r2SCAN predicts that a Sn_Pd center (next to 2 Pd and 8 Ti) in tetragonal Pd5Ti3 (#123) (1/20 substitution) has a substitution energy of 0.27 eV.
mBEEF gives a Br_At center in cubic FrAt (#221) (1/16 substitution) a substitution energy of -0.40 eV.
LDA predicts that a Mo_Ta center in tetragonal Ir2TaTi (#123) (1/8 substitution) has a density of states within about 0.4 eV of the Fermi level of 0.699 states/eV per atom.
HISS predicts that a (010) slab of orthorhombic Mo4W3Ta (#71) (8.9 Å thick film) has a work function of 4.87 eV.
r2SCAN gives a (100) slab of tetragonal AlInZr2 (#119) (8.3 Å thick film) a surface energy of 1.67 J/m².
r2SCAN predicts that orthorhombic GaAlZr6N2 (#38) has a density of 6.441 g/cm³, a mean distance to the nearest neighbour of 2.389 Å, a lattice constant a of 8.913 Å, a lattice constant b of 3.384 Å, a lattice constant c of 11.49 Å and a mean distance from Al to its 8 nearest neighbours of 2.905 Å.
SevenNet-l3i5 (machine-learned potential) predicts that a P_O center in pyrite-type IrO2 (1/16 substitution) has a substitution energy of 1.94 eV.
LDA predicts that a Se_P center (site 1 of 6) in monoclinic Ga7P6As (#8) (1/12 substitution) has a theoretical widest gap near the Fermi level of 1.198 eV and a theoretical gap between filled and empty levels of 0.000 eV.
SevenNet-0 (machine-learned potential) predicts that rhombohedral AgPt2IrO6 (#146) has an elastic constant C44 of 28.66 GPa, a Poisson's ratio (Hill average) of 0.399, a longitudinal speed of sound in a polycrystal of 3.831 km/s, a transverse speed of sound in a polycrystal of 1.572 km/s and an elastic Debye temperature of 231.8 K.
r2SCAN predicts that trigonal LiKSO4 has a theoretical widest gap near the Fermi level of 6.109 eV and a theoretical gap between filled and empty levels of 6.109 eV.
HSE06 predicts that the (100) surface of SnPtO4 (Cmmm) (6.5 Å film) has an electron affinity of 5.91 eV.
r2SCAN gives an atomically thin sheet of Sn3Se2S4 a theoretical band gap of 1.65 eV.